formula & space group & system & method & remark & mean atomic volume [Å³ per atom] \\
\hline
SnPtSSe3 & No. 6 & - & r²SCAN+D3(BJ) & - & 22.8 \\
PbSnZnSe3 & I4mm & - & PBEsol & - & 25.0 \\
LiAgCu4Ga2S8 & No. 38 & under biaxial strain of +1% in the (010) plane & r²SCAN & - & 19.0 \\
CaRh3Si2 & No. 191 & - & HSE06 & - & 16.0 \\
Mg2Zn3S5 & No. 119 & - & PET-OMAD-S (machine-learned potential) & - & 20.5 \\
Cs2GeBr4 & No. 139 & - & r²SCAN & - & 39.5 \\
BaMn2Ge2 & No. 139 & - & SevenNet-l3i5 (machine-learned potential) & doubtful: it relaxed to a cell whose proportions differ from the given one's by over 8% & 21.1 \\
PuIn2 & No. 65 & under biaxial strain of +1.5% in the (100) plane & PET-OMat-S (machine-learned potential) & not the ground state & 26.0 \\